Relaxed structures from a DFT study of interstitial N at the threading mixed (a+c) dislocation in GaN (P63mc)

They can include metastable forms and reference structures, such as a clean host or a free molecule. Learned potentials proposed many of the starting structures, and made any amorphous part.

The defect in the dipole's cell (Ga336N337, charge +1), relaxed in r2SCAN:
673
Lattice="19.2073 -19.3712 2.4399 18.9034 19.3712 -3.2153 0 0 10.3674" pbc="T T T"
N 21.723 9.225 -1.776
N 16.995 11.973 -1.82
N 23.353 12.006 -1.792
N 20.194 11.984 -1.739
N 15.527 14.811 -1.737
N 18.755 14.762 -1.627
N 21.938 14.768 -1.623
Ga 28.039 7.479 -1.533
Ga 13.716 10.108 -1.483
Ga 26.458 10.183 -1.385
N 20.63 17.538 -1.415
N 17.451 17.56 -1.419
Ga 15.31 7.264 -1.35
Ga 26.607 4.747 -1.167
Ga 24.912 7.446 -1.222
Ga 16.92 10.097 -1.238
Ga 23.31 10.172 -1.183
Ga 15.392 12.915 -1.242
Ga 24.951 12.929 -1.187
Ga 18.555 7.344 -1.129
Ga 21.756 7.402 -1.092
Ga 20.13 10.134 -1.135
Ga 18.604 12.892 -1.094
Ga 21.793 12.914 -1.078
Ga 23.487 4.68 -0.965
Ga 17.185 15.682 -0.959
Ga 20.323 4.621 -0.922
Ga 20.379 15.673 -0.917
Ga 28.555 2.121 -0.847
Ga 22.265 1.891 -0.658
Ga 25.392 1.983 -0.745
Ga 19.083 18.447 -0.697
Ga 35.322 0.947 -0.634
Ga 32.208 1.202 -0.635
Ga 19.122 1.83 -0.633
Ga 27.178 -0.658 -0.455
Ga 24.148 -0.848 -0.362
N 32.55 4.76 -0.412
N 7.078 4.65 -0.26
Ga 12.847 0.537 -0.124
Ga 34.154 3.755 -0.133
N 10.356 4.575 -0.086
Ga 26.098 -3.579 0.038
Ga 9.879 0.845 0.04
N 8.869 7.405 -0.026
Ga 3.561 0.924 0.061
Ga 6.727 0.919 0.05
N 29.553 4.813 0.236
N 10.546 10.209 0.16
Ga 16.796 -3.797 0.313
Ga 5.44 3.702 0.277
N 12.128 7.31 0.263
Ga 28.076 -6.258 0.433
Ga 8.652 3.667 0.351
N 13.734 4.391 0.434
N 27.983 7.489 0.404
N 31.509 -4.471 0.467
Ga 7.213 6.477 0.479
N 13.75 10.142 0.486
Ga 11.929 3.569 0.579
N 15.34 7.261 0.621
N 26.414 10.198 0.558
N 12.214 -4.761 0.72
Ga 31.177 4.078 0.699
Ga 10.43 6.409 0.675
N 24.893 7.435 0.723
N 16.936 10.105 0.726
N 15.412 12.94 0.722
Ga 15.412 -6.583 0.827
N 30.123 -4.083 0.826
N 26.589 4.71 0.774
N 18.571 7.325 0.832
N 20.126 10.137 0.821
N 23.287 10.178 0.766
N 24.906 12.958 0.761
N 10.657 -7.423 0.871
Ga 31.366 -6.412 0.89
N 17.123 4.496 0.93
Ga 29.609 6.629 0.853
N 21.759 7.386 0.861
Ga 12.1 9.185 0.925
N 18.596 12.912 0.864
N 21.765 12.935 0.875
N 33.483 -1.69 0.997
N 20.351 4.586 1.037
N 23.506 4.645 0.984
Ga 28.027 9.295 1.04
N 17.164 15.715 1.002
N 20.342 15.707 1.038
N 28.634 2.025 1.093
Ga 13.682 6.273 1.053
N 7.562 -7.371 1.226
Ga 13.857 -4.052 1.183
N 25.461 1.912 1.208
Ga 15.305 9.144 1.233
Ga 13.752 12.003 1.165
Ga 12.291 -6.572 1.325
N 9.233 -4.655 1.261
N 30.293 -0.548 1.261
N 35.332 1.019 1.329
N 32.213 1.314 1.292
N 16.002 1.638 1.349
N 19.155 1.783 1.325
N 22.31 1.851 1.298
Ga 26.502 6.556 1.283
Ga 24.887 9.266 1.327
N 19.04 18.489 1.257
Ga 33.186 -3.571 1.355
N 27.31 -0.797 1.449
Ga 28.181 3.855 1.367
Ga 16.962 6.386 1.419
Ga 18.53 9.189 1.424
Ga 16.973 11.958 1.398
Ga 23.356 12.003 1.442
Ga 10.705 -9.223 1.483
N 6.169 -4.595 1.496
Ga 20.193 6.453 1.546
Ga 23.369 6.5 1.5
Ga 21.728 9.234 1.455
Ga 20.182 11.976 1.488
Ga 15.514 14.765 1.483
N 11.201 -1.978 1.562
N 21.07 -0.955 1.647
N 24.218 -0.896 1.591
Ga 15.583 3.511 1.581
Ga 25.116 3.769 1.64
Ga 18.736 14.738 1.597
Ga 21.921 14.752 1.607
N 8.058 -1.84 1.686
N 14.759 -1.369 1.7
N 17.898 -1.056 1.716
Ga 18.799 3.653 1.738
Ga 21.982 3.714 1.748
Ga 9.176 -6.492 1.771
Ga 10.839 -3.817 1.846
N 4.896 -1.823 1.768
Ga 35.137 -0.87 1.752
Ga 32.097 -0.63 1.814
N 12.829 0.571 1.806
N 34.131 3.845 1.802
Ga 17.436 17.523 1.806
Ga 20.607 17.515 1.813
N 23.06 -3.695 1.947
Ga 27.116 1.083 1.914
N 19.89 -3.746 2.017
N 26.313 -3.625 2.005
N 3.587 0.948 2.017
N 6.752 0.947 2.005
N 9.894 0.888 1.992
Ga 23.941 0.976 2.005
Ga 30.33 1.44 1.954
N 23.065 -14.716 2.136
Ga 7.775 -3.699 2.133
Ga 29.006 -1.618 2.119
Ga 17.659 0.832 2.097
Ga 20.789 0.919 2.061
Ga 33.821 1.993 2.127
N 19.888 -14.724 2.192
N 21.646 -6.479 2.194
N 24.853 -6.427 2.19
N 29.886 -3.578 2.2
Ga 14.651 0.576 2.248
N 5.466 3.727 2.235
N 21.633 -11.972 2.277
N 24.837 -11.948 2.275
N 23.289 -9.205 2.278
N 16.783 -3.882 2.25
Ga 4.642 -3.682 2.262
Ga 25.864 -1.758 2.324
N 8.683 3.704 2.313
N 16.759 -14.677 2.367
N 18.471 -11.975 2.425
N 20.105 -9.245 2.361
N 26.519 -9.157 2.362
N 18.491 -6.538 2.37
N 28.13 -6.312 2.416
Ga 19.549 -1.88 2.431
Ga 22.705 -1.824 2.366
Ga 12.876 -1.395 2.405
Ga 9.705 -0.998 2.389
N 7.238 6.496 2.439
Ga 19.598 -18.457 2.531
Ga 16.39 -2.036 2.528
Ga 3.347 -0.919 2.5
Ga 6.521 -0.923 2.458
N 11.96 3.596 2.536
N 31.065 3.772 2.516
N 16.948 -9.258 2.611
N 10.467 6.428 2.642
Ga 21.47 -15.681 2.73
N 15.335 -11.942 2.733
Ga 21.515 -4.612 2.689
Ga 24.73 -4.548 2.679
Ga 11.561 1.698 2.724
Ga 2.037 1.849 2.741
Ga 8.381 1.821 2.738
Ga 5.207 1.856 2.723
Ga 18.326 -15.686 2.831
N 15.356 -6.56 2.765
Ga 32.678 4.701 2.832
N 29.55 6.57 2.788
Ga 20.066 -12.918 2.94
Ga 23.229 -12.896 2.865
Ga 21.714 -10.142 2.945
Ga 24.897 -10.099 2.934
Ga 23.27 -7.347 2.856
Ga 26.489 -7.272 2.928
N 31.405 -6.34 2.855
Ga 18.403 -4.681 2.853
Ga 28.175 -4.414 2.94
N 12.137 9.178 2.897
N 13.799 -9.236 2.997
Ga 20.109 -7.404 2.95
N 13.741 -3.78 3.002
Ga 7.098 4.619 2.961
N 13.742 6.283 3.03
N 27.98 9.267 2.98
Ga 18.563 -10.165 3.112
Ga 28.099 -10.105 3.082
Ga 10.359 4.527 3.125
N 13.784 12.01 3.132
Ga 16.938 -12.897 3.162
N 12.21 -11.889 3.174
Ga 16.984 -7.439 3.228
Ga 29.728 -7.287 3.233
N 26.454 6.51 3.226
Ga 8.856 7.38 3.189
N 15.339 9.141 3.202
N 12.228 -6.522 3.264
Ga 15.331 -4.721 3.325
N 33.182 -3.567 3.307
N 28.099 3.761 3.303
N 24.863 9.249 3.273
Ga 15.424 -10.142 3.432
N 10.649 -9.197 3.423
N 16.991 6.368 3.383
N 23.338 6.472 3.449
N 18.547 9.185 3.384
N 21.724 9.224 3.407
Ga 10.514 10.173 3.38
N 16.997 11.969 3.363
N 20.195 11.983 3.444
N 23.354 12.005 3.391
Ga 31.453 -4.467 3.519
N 15.537 3.514 3.525
Ga 29.683 4.779 3.453
N 20.187 6.43 3.502
Ga 12.088 7.278 3.472
N 15.536 14.8 3.451
Ga 13.831 -12.805 3.564
N 25.052 3.73 3.582
Ga 28.041 7.477 3.646
N 18.758 14.759 3.558
N 21.939 14.768 3.561
Ga 13.854 -7.438 3.66
N 9.117 -6.454 3.713
N 35.102 -0.836 3.705
N 32.081 -0.638 3.74
N 18.764 3.621 3.696
N 21.937 3.672 3.7
Ga 13.763 4.404 3.666
Ga 13.715 10.112 3.697
N 10.745 -3.736 3.78
Ga 15.311 7.265 3.833
Ga 26.458 10.183 3.797
N 20.631 17.537 3.769
N 17.455 17.554 3.765
Ga 12.278 -10.096 3.85
N 27.031 1.082 3.86
N 30.259 1.272 3.893
Ga 16.921 10.095 3.946
Ga 15.394 12.908 3.943
Ga 12.362 -4.72 3.966
N 28.761 -1.616 3.953
N 17.613 0.789 4.046
N 20.737 0.87 4.014
N 23.879 0.928 3.959
Ga 26.613 4.741 4.012
Ga 24.914 7.444 3.96
Ga 20.131 10.133 4.049
Ga 23.31 10.171 4
Ga 24.951 12.929 3.997
Ga 10.722 -7.404 4.116
N 7.71 -3.651 4.079
N 33.781 2.053 4.085
Ga 17.082 4.546 4.145
Ga 18.556 7.343 4.054
Ga 21.757 7.401 4.091
Ga 18.605 12.89 4.089
Ga 21.794 12.913 4.106
N 4.59 -3.644 4.212
Ga 33.474 -1.776 4.236
N 14.613 0.546 4.18
Ga 23.49 4.679 4.216
Ga 17.186 15.678 4.225
N 22.647 -1.878 4.318
N 25.777 -1.809 4.276
N 12.825 -1.328 4.34
N 9.648 -0.947 4.348
Ga 28.602 2.089 4.33
Ga 20.325 4.62 4.262
Ga 20.379 15.672 4.267
N 19.498 -1.936 4.384
N 6.463 -0.877 4.414
Ga 25.409 1.978 4.426
N 19.617 -18.423 4.488
Ga 7.588 -7.371 4.467
Ga 9.264 -4.682 4.505
N 16.389 -2.115 4.478
N 3.296 -0.878 4.455
Ga 30.276 -0.709 4.455
Ga 35.313 0.949 4.547
Ga 32.127 1.192 4.524
Ga 22.275 1.887 4.524
Ga 19.081 18.443 4.487
N 21.477 -4.652 4.642
N 24.718 -4.585 4.639
Ga 27.28 -0.702 4.645
Ga 15.981 1.711 4.572
Ga 19.127 1.828 4.55
N 21.49 -15.658 4.684
Ga 6.164 -4.612 4.732
N 11.499 1.782 4.682
N 1.983 1.888 4.696
N 5.161 1.895 4.678
N 8.342 1.869 4.694
N 18.334 -15.649 4.781
N 23.241 -12.881 4.82
N 23.262 -7.361 4.814
N 18.333 -4.737 4.798
Ga 11.15 -2.069 4.796
Ga 24.184 -0.855 4.819
N 32.608 4.831 4.763
N 20.062 -12.9 4.891
N 21.704 -10.139 4.897
N 24.907 -10.1 4.893
N 20.072 -7.422 4.899
N 26.509 -7.299 4.894
Ga 8.028 -1.875 4.913
Ga 14.734 -1.286 4.936
Ga 17.878 -0.993 4.937
Ga 21.043 -0.915 4.873
N 7.078 4.644 4.924
N 28.129 -10.106 5.049
N 28.167 -4.423 4.966
Ga 4.87 -1.846 4.997
Ga 34.158 3.757 5.041
N 16.913 -12.87 5.105
N 18.533 -10.161 5.058
Ga 12.849 0.535 5.06
N 10.357 4.569 5.097
Ga 18.079 -17.513 5.242
N 16.921 -7.465 5.171
N 29.781 -7.308 5.205
Ga 19.881 -3.704 5.245
Ga 23.047 -3.659 5.158
Ga 26.309 -3.577 5.179
Ga 9.88 0.843 5.224
Ga 3.561 0.923 5.245
Ga 6.728 0.917 5.234
N 8.868 7.392 5.156
N 15.217 -4.809 5.262
Ga 19.949 -14.755 5.425
Ga 23.104 -14.744 5.363
N 15.373 -10.153 5.373
Ga 21.651 -6.451 5.424
Ga 24.847 -6.403 5.418
N 29.525 4.86 5.397
N 12.13 7.299 5.447
N 10.547 10.181 5.352
N 13.771 -12.832 5.502
Ga 21.668 -11.982 5.509
Ga 24.847 -11.963 5.497
Ga 23.297 -9.197 5.504
N 31.475 -4.465 5.513
Ga 16.808 -3.796 5.494
Ga 5.44 3.699 5.461
Ga 8.652 3.664 5.534
Ga 16.852 -14.716 5.612
Ga 20.136 -9.232 5.596
Ga 26.501 -9.168 5.575
N 13.782 -7.47 5.6
Ga 18.517 -6.504 5.609
Ga 28.105 -6.367 5.586
N 13.738 4.385 5.619
N 27.974 7.506 5.587
Ga 18.532 -11.987 5.663
Ga 7.211 6.47 5.663
N 13.759 10.115 5.666
N 26.41 10.205 5.741
N 12.217 -10.122 5.789
Ga 11.93 3.565 5.762
Ga 31.192 4.242 5.795
N 15.343 7.253 5.804
Ga 17.002 -9.261 5.851
N 12.218 -4.759 5.904
Ga 10.431 6.402 5.859
N 24.889 7.439 5.906
N 16.937 10.102 5.911
N 23.285 10.18 5.95
N 15.412 12.931 5.908
N 24.904 12.961 5.945
Ga 15.412 -11.964 5.97
Ga 15.416 -6.58 6.009
Ga 31.364 -6.384 6.044
Ga 29.865 -3.538 6.01
N 26.582 4.72 5.954
Ga 29.599 6.665 6.035
N 18.571 7.324 6.016
N 21.756 7.389 6.044
N 20.126 10.138 6.005
N 18.595 12.912 6.047
N 10.658 -7.421 6.055
N 17.123 4.494 6.114
Ga 12.102 9.172 6.111
N 21.764 12.937 6.059
Ga 13.86 -9.258 6.24
N 33.485 -1.722 6.198
N 20.35 4.587 6.22
N 23.499 4.653 6.166
Ga 13.683 6.269 6.237
Ga 28.023 9.308 6.224
N 17.152 15.712 6.185
N 20.337 15.707 6.222
N 30.377 -1.492 6.256
N 28.698 2.038 6.297
Ga 13.766 11.965 6.345
Ga 12.283 -11.914 6.415
N 7.563 -7.371 6.409
N 9.235 -4.654 6.445
Ga 13.862 -4.05 6.364
N 25.45 1.94 6.384
Ga 15.31 9.132 6.417
N 19.031 18.487 6.441
Ga 12.292 -6.571 6.508
Ga 33.166 -3.613 6.506
N 35.321 0.991 6.506
N 32.101 1.174 6.485
N 16.002 1.638 6.533
N 19.155 1.784 6.508
N 22.31 1.854 6.481
Ga 28.183 3.881 6.525
Ga 26.499 6.565 6.466
Ga 24.886 9.27 6.511
N 27.259 -0.707 6.614
Ga 16.964 6.383 6.603
Ga 18.531 9.188 6.608
Ga 21.727 9.236 6.639
Ga 16.976 11.956 6.583
Ga 23.355 12.004 6.626
Ga 10.704 -9.221 6.665
N 6.17 -4.595 6.68
N 11.201 -1.978 6.746
Ga 20.193 6.454 6.73
Ga 23.365 6.506 6.684
Ga 20.181 11.977 6.672
Ga 15.5 14.761 6.661
N 21.068 -0.952 6.829
N 24.211 -0.891 6.774
Ga 15.579 3.511 6.762
Ga 25.107 3.788 6.822
Ga 18.729 14.739 6.78
Ga 21.918 14.753 6.791
N 8.058 -1.839 6.87
N 14.76 -1.368 6.882
N 17.898 -1.054 6.898
Ga 35.125 -0.897 6.936
Ga 18.798 3.653 6.921
Ga 21.98 3.716 6.93
Ga 9.176 -6.491 6.954
Ga 10.84 -3.816 7.029
N 4.896 -1.823 6.952
Ga 31.999 -0.744 6.996
N 12.829 0.571 6.99
N 34.103 3.792 6.977
Ga 17.422 17.522 6.989
Ga 20.601 17.515 6.996
N 23.05 -3.692 7.117
N 26.275 -3.634 7.14
Ga 27.097 1.166 7.081
N 18.019 -17.468 7.198
N 19.889 -3.742 7.197
N 3.585 0.948 7.201
N 6.751 0.948 7.188
N 9.893 0.889 7.175
Ga 20.787 0.922 7.243
Ga 23.938 0.985 7.186
N 23.063 -14.721 7.319
Ga 7.776 -3.698 7.317
Ga 28.87 -1.307 7.324
Ga 17.658 0.833 7.28
Ga 30.473 1.935 7.263
Ga 33.795 1.924 7.275
N 19.89 -14.723 7.376
N 21.645 -6.478 7.377
N 24.853 -6.438 7.381
N 16.785 -3.879 7.432
Ga 4.642 -3.682 7.445
Ga 14.651 0.577 7.432
N 5.465 3.727 7.419
N 21.633 -11.974 7.461
N 24.83 -11.965 7.456
N 20.106 -9.243 7.544
N 23.285 -9.212 7.46
N 26.497 -9.209 7.539
N 28.081 -6.499 7.54
Ga 22.693 -1.823 7.545
Ga 25.83 -1.749 7.49
N 8.682 3.704 7.497
N 16.769 -14.672 7.557
N 18.476 -11.972 7.609
N 18.494 -6.533 7.552
Ga 19.546 -1.878 7.613
Ga 12.876 -1.395 7.588
Ga 9.706 -0.998 7.573
Ga 6.521 -0.923 7.642
N 31.043 3.8 7.606
N 7.236 6.496 7.623
Ga 19.595 -18.456 7.715
Ga 16.389 -2.034 7.71
Ga 3.347 -0.919 7.684
N 11.959 3.598 7.72
N 16.955 -9.248 7.793
N 10.464 6.431 7.826
Ga 21.47 -15.684 7.914
N 15.356 -11.917 7.913
N 15.358 -6.556 7.948
Ga 21.504 -4.611 7.869
Ga 24.674 -4.555 7.853
Ga 11.56 1.699 7.908
Ga 2.033 1.847 7.925
Ga 8.381 1.822 7.922
Ga 5.206 1.856 7.907
Ga 18.33 -15.686 8.015
Ga 23.225 -12.904 8.049
Ga 23.26 -7.355 8.041
N 31.432 -6.415 8.027
Ga 18.402 -4.678 8.036
Ga 27.808 -4.656 7.957
N 29.707 -3.907 7.957
Ga 32.691 4.667 8.028
N 29.551 6.566 7.971
Ga 20.066 -12.919 8.125
Ga 21.71 -10.145 8.129
Ga 24.881 -10.126 8.121
Ga 20.107 -7.404 8.135
Ga 26.45 -7.358 8.14
Ga 7.097 4.62 8.145
N 12.128 9.189 8.083
N 13.803 -9.229 8.18
N 13.741 -3.776 8.183
N 13.738 6.287 8.215
N 27.98 9.266 8.164
Ga 16.943 -12.893 8.346
Ga 18.565 -10.162 8.296
Ga 28.094 -10.124 8.267
Ga 10.358 4.529 8.309
N 13.788 11.998 8.318
N 12.217 -11.875 8.36
Ga 16.987 -7.432 8.412
Ga 29.72 -7.313 8.419
N 12.229 -6.517 8.448
N 26.452 6.514 8.409
Ga 8.854 7.385 8.373
N 15.339 9.139 8.387
Ga 15.331 -4.717 8.508
N 33.123 -3.609 8.482
N 28.095 3.776 8.47
N 24.862 9.25 8.457
Ga 15.433 -10.125 8.616
N 10.648 -9.19 8.606
N 16.99 6.367 8.567
N 23.338 6.473 8.633
N 18.546 9.186 8.568
Ga 10.499 10.195 8.555
Ga 31.447 -4.591 8.746
N 15.534 3.516 8.707
Ga 29.669 4.798 8.673
N 20.186 6.431 8.686
Ga 12.083 7.285 8.656
Ga 13.859 -12.755 8.753
Ga 13.855 -7.432 8.844
N 25.05 3.733 8.767
Ga 13.76 4.407 8.85
N 9.116 -6.451 8.897
N 35.076 -0.848 8.891
N 32.022 -0.633 8.929
N 18.762 3.622 8.879
N 21.935 3.675 8.883
Ga 12.279 -10.082 9.033
N 10.745 -3.734 8.964
N 27.015 1.085 9.031
N 23.867 0.934 9.14
N 30.279 1.397 9.082
Ga 12.363 -4.716 9.15
N 28.774 -1.47 9.193
N 17.608 0.79 9.229
N 20.73 0.872 9.196
N 33.813 2.053 9.226
Ga 10.722 -7.398 9.3
N 7.708 -3.65 9.263
Ga 17.08 4.546 9.328
N 4.588 -3.642 9.396
N 25.739 -1.803 9.435
Ga 33.43 -1.783 9.406
N 14.611 0.547 9.364
N 22.62 -1.878 9.498
N 12.822 -1.326 9.523
N 9.646 -0.946 9.532
N 19.485 -1.936 9.567
N 3.292 -0.877 9.639
N 6.461 -0.876 9.598
N 19.612 -18.427 9.672
Ga 7.586 -7.367 9.651
Ga 9.263 -4.679 9.689
Ga 29.134 -3.29 9.749
N 16.382 -2.115 9.661
Ga 30.27 -0.476 9.745
N 21.427 -4.66 9.822
N 24.58 -4.596 9.811
Ga 15.977 1.714 9.756
N 21.485 -15.66 9.868
Ga 6.162 -4.61 9.916
N 27.659 -4.519 9.876
N 11.498 1.784 9.866
N 1.984 1.889 9.879
N 5.161 1.897 9.862
N 8.341 1.871 9.878
N 18.325 -15.66 9.966
N 23.238 -12.883 10.005
N 23.241 -7.374 9.996
N 18.313 -4.742 9.982
Ga 11.148 -2.067 9.98
N 20.055 -12.906 10.075
N 21.697 -10.145 10.081
N 24.901 -10.104 10.081
N 20.059 -7.43 10.083
N 26.493 -7.305 10.104
Ga 8.027 -1.874 10.097
Ga 14.73 -1.285 10.121
Ga 17.869 -0.992 10.122
Ga 21.025 -0.912 10.059
N 18.525 -10.171 10.242
N 28.121 -10.103 10.233
Ga 4.867 -1.845 10.18
N 16.899 -12.89 10.29
Ga 18.07 -17.524 10.425
N 16.913 -7.473 10.356
N 29.745 -7.262 10.395
N 15.208 -4.811 10.446
Ga 19.853 -3.705 10.433
Ga 22.972 -3.66 10.357
Ga 23.101 -14.745 10.548
Ga 19.941 -14.761 10.61
N 15.366 -10.167 10.559
Ga 21.636 -6.456 10.608
Ga 24.821 -6.408 10.597
N 13.761 -12.865 10.693
Ga 21.663 -11.987 10.693
Ga 24.845 -11.963 10.684
Ga 23.29 -9.203 10.69
Ga 16.832 -14.742 10.789
Ga 18.522 -11.999 10.847
Ga 20.128 -9.24 10.781
Ga 26.496 -9.161 10.766
N 13.779 -7.474 10.784
Ga 18.508 -6.509 10.794
N 12.216 -10.127 10.972
Ga 16.995 -9.269 11.037
Ga 15.406 -11.979 11.161
Ga 13.858 -9.261 11.425
Ga 12.284 -11.917 11.604
N 18.024 -17.473 12.379
